Calculations on orthorhombic SiSn in Fmmm with HSE06 (remark: doubtful: it includes the strain energy of another functional's geometry) yield a formation enthalpy of 0.3 eV per atom.
With r²SCAN, we obtain for the (10-10) face of hexagonal B6MgSc2 in P6/mmm (4.7 Å film) a theoretical bandgap of 0.0 eV.
With HSE06, we obtain for Ge incorporated on the N sublattice in cubic antiperovskite BiNSr3 (1 in 7) (remark: doubtful) a total spin moment ms of the cell of 0.500 Bohr magnetons and a maximum site-projected spin moment of 0.218 Bohr magnetons.
Calculations on tetragonal Co3Fe4Ni2Pt in P4mm with MACE-MPA-0 (machine-learned potential) yield a bulk elastic modulus of 191 GPa.
Calculations on a neutral Hf vacancy (site 3 of 3) in monoclinic C7Hf3Nb3Ta in Cm (42-atom cell, from the pure elements) with rev-vdW-DF2 (remark: doubtful: it includes the strain energy of another functional's geometry) yield an E_f of 7.1 eV.
With PBEsol, we obtain for Sr2PdAuIn4 in Amm2 a N(E) within ~0.4 eV of EF of 0.409 states/eV per atom.
With r²SCAN, we obtain for orthorhombic F4H2HfK2 in Amm2 an effective mass of electrons of 0.96 m_e.
Calculations on the (100) face of orthorhombic AuMg2Y in Cmcm (10.9 Å film) with PBEsol yield an E_vac − EF of 3.6 eV.
Calculations on Mn incorporated on the Mo sublattice in tetragonal Mo2Ta3 in I4/mmm (1 in 10) with r2SCAN+rVV10 yield a substitutional energy of 0.3 eV.
With PBEsol, we obtain for WRu4Al3 in I4/mmm a N(E) within ~0.4 eV of EF of 0.384 states/eV per atom.
With PET-OMat-S (machine-learned potential), we obtain for Sb substituting for Zn in Ag2ZnGeS4 in Pmn21 (1 in 4) a substitutional energy of 2.1 eV.
Calculations on a neutral N vacancy in OsCd2C6N6 in P-31m (30-atom cell) with DD-r2SCANH (remark: doubtful) yield a theoretical widest DOS gap near the Fermi level EF of 2.601 eV.
With GW (G0W0@r2SCAN), we obtain for the (100) face of monoclinic Ag3CsSe2 in C2/m (7.6 Å film) a theoretical bandgap of 1.7 eV.
Calculations on Au incorporated on the Pb sublattice in galena (lead monosulfide) (1 in 16) with HSE06 yield a theoretical widest DOS gap near the Fermi level EF of 0.758 eV and a theoretical HOMO-LUMO energy gap ΔEHL of 0.000 eV. When undoped PbS (galena, Fm-3m) is measured, the band gap is 0.4 eV.
With HSE06, we obtain for the (11-20) face of trigonal CoRh in P-3m1 (7.8 Å film) (remark: doubtful: it includes the strain energy of another functional's geometry) a surface energy of 2.1 J/m2.
Calculations on Y2CoZn in Fm-3m with r²SCAN yield a N(E) within ~0.2 eV of EF of 0.673 states/eV per atom and a mean carrier speed at the Fermi energy of 4.554 10⁵ m/s.
With MS-PBEl, we obtain for Ti incorporated on the Sc sublattice in tetragonal AuPtSc in I4mm (11.1% Ti) a N(E) within ~0.4 eV of EF of 0.461 states/eV per atom.
Calculations on a neutral O vacancy (site 4 of 4) in monazite-type lanthanum orthoarsenate (24-atom cell) with HSE06 yield an average outward displacement of the defect's nearest neighbors of -0.221 angstrom and a largest atomic shift in the host crystal of 0.245 angstrom.
Calculations on orthorhombic In6La5Sr in Immm with PBEsol yield a formation enthalpy of -0.5 eV per atom.
With r2SCAN+rVV10, we obtain for rhombohedral AlSiTe in R-3m a length of lattice vector a of 3.994 angstrom, a cell parameter along the c axis of 35.34 angstrom, a mass density of 3.728 g/cm3, a mean nearest-neighbour distance of 2.498 angstrom and a mean interlayer d-spacing of 11.78 angstrom.
With r²SCAN, we obtain for Sc incorporated on the Zr sublattice in orthorhombic C4Ta3Zr in Pmmm (1 in 4) a substitutional energy of -0.2 eV.
Calculations on a neutral Ga vacancy in cubic BiGaZn in F-43m (24-atom cell) with r2SCAN+SOC yield a theoretical HOMO-LUMO energy gap ΔEHL of 0.000 eV.
Calculations on the (100) face of tetragonal Co4Ni2Ru in I4mm (6.3 Å film) with rVV10 (remark: doubtful: the cells may differ in a second way, such as a distortion that only some of them made, so their differences needn't come from the stated change) yield an E_vac − EF of 4.8 eV.
Calculations on rhombohedral CaIMgSb in R-3m with MACE-MPA-0+D3(BJ) (machine-learned potential) yield a mean atomic volume of 33 Å³/atom.
With optB88-vdW, we obtain for the (101) face of tetragonal Ag4Ca5Pd in P4/mmm (14.1 Å film) a N(E) within ~0.2 eV of EF of 0.582 states/eV per atom.
With r2SCAN+rVV10, we obtain for the (110) face of monoclinic Cr2V3W6 in C2/m (12.7 Å film) a theoretical bandgap of 0.0 eV.
Calculations on N incorporated on the C sublattice (next to 3 Hf and 1 Ta) in trigonal C4HfSi2Ta in P3m1 (6.25% N) with PBEsol yield a N(E) within ~0.4 eV of EF of 0.248 states/eV per atom.
With r2SCAN+rVV10, we obtain for rhombohedral BaS2Tl2 in R-3m a modulus of rigidity (Hill average) of 15.69 GPa, an E_Hill of 39.94 GPa, a single-crystal elastic constant C11 of 57.36 GPa, a single-crystal elastic constant C12 of 20.57 GPa, a single-crystal elastic constant C13 of 22.23 GPa and a single-crystal elastic constant C33 of 30.73 GPa.
Calculations on the (110) face of cubic AlCo2Ga in Fm-3m (4.0 Å film) with r2SCAN+SOC (remark: doubtful) yield an E_vac − EF of 4.5 eV.
With PET-OMAD-S (machine-learned potential), we obtain for a neutral Sn vacancy in YRh2Sn in P63/mmc (32-atom cell, from the pure elements) an E_f of 3.7 eV.
With BEEF-vdW, we obtain for a neutral Ta-on-Nb antisite in Ta8Nb2C5 in P-1 (30-atom cell, from the pure elements) (remark: doubtful: it includes the strain energy of another functional's geometry) an E_f of -0.2 eV.
With PET-MAD-S 1.6 (machine-learned potential), we obtain for rhombohedral LaScSe2 in R-3m a mean atomic volume of 24 Å³/atom.